Simulation summary

* Zr4O2SbS in P-6m2, no. 187, on the lattice of Zr4C2SbS: r²SCAN density of states within about 0.2 eV of the Fermi level 0.597 states/eV per atom